Simulation summary

DFT (r2SCAN) gives SmPd3S4 (Pm-3n) a density ρ of 6.58 g/cm^3, an energy relative to competing phases of -22 meV/atom and a density of states at the Fermi energy of 0.43 per eV per atom.
DFT (r2SCAN) predicts that ruthenium dissolved at low concentration in Nb2V2C3 (C2/m) has an E_sol(Ru) of 1.21 eV, a heat of solution of ruthenium at its solubility limit of 1.68 eV and a Ru solute misfit volume ΔV of 1.0 Å^3.
DFT (r2SCAN) gives interstitial P in Co14Al (P42/mnm) a binding energy of a single interstitial P atom of -0.68 eV, a change in cell volume induced by one extra phosphorus atom of 14.7 Å^3 and a difference in total cell magnetic moment (with minus without one interstitial P atom) of -1.71 μB.
DFT-PBEsol predicts that the (103) facet of YWC2 (Pnma) has a WF of 3.53 eV.
a search for surface states (r²SCAN) predicts that InAl2As3 (Cc) (remark: may differ on a face or cut of like energy) has a theoretical in-gap extent of unoccupied surface states below the bulk CBM of 0.27 eV, a theoretical intrusion of filled surface bands into the bulk gap of 0.01 eV and a theoretical total extent of surface states into the band gap of 0.28 eV.
r²SCAN+U gives Sr13Mn8O30 (P-1) an E_f(V_O) at the surface of 0.46 eV.
optB86b-vdW predicts that galena (PbS) has a density ρ of 7.52 g/cm^3 and an energy relative to competing phases of -315 meV/atom. Measurements on PbS (Fm-3m) find a density of 7.5 g/cm³ (cubic).
DFT (LDA) predicts that AgZn2InS4 (I-42m) has a magnetization M of 0.00 μ_B/atom.
DFT (r2SCAN) gives HfZr (P-6m2) a density ρ of 9.95 g/cm^3, an energy relative to competing phases of 10 meV/atom, a cohesive energy Ec of 6.04 eV/atom and a density of states at the Fermi energy of 0.66 per eV per atom.
r²SCAN+rVV10 predicts that ZnZrNb2O8 (C2/c) has a density ρ of 5.88 g/cm^3, an energy relative to competing phases of 2 meV/atom and a cohesive energy Ec of 6.64 eV/atom.
DFT (r2SCAN) predicts that the (110) facet of LiMg3Rh2 (Fd-3m) has a specific surface energy of 1.25 J/m².
DFT (r2SCAN) predicts that the (310) facet of ordered Sr1.5Ca0.5SiO4 (C2/c) has an E_vac − E_VBM of 5.03 eV.